- Sn2Au (space group C2/c, No. 15), Al-for-Sn substitution (Al_Sn), 1 out of 16: r²SCAN unit cell dimension a 8.059 Å, b 8.085 Å, lattice parameter c 5.271 Å, average nearest-neighbor distance at the 8-coordinate dopant site 3.008 Å, change in average atomic volume -1.336 %